r2SCAN+rVV10 predicts that HCOOH on clean Ru(0001) (coverage 0.99 per nm², intact) (remark: at best metastable, as a reacted form is lower in r2SCAN+rVV10) has a length of the shortest adsorbate-to-surface O-Ru bond of 2.16 Å, a maximum change in C–O bond length upon adsorption of -0.044 Å, a maximum change in O–H bond length upon adsorption of 0.041 Å and a maximum change in C–H bond length upon adsorption of -0.005 Å.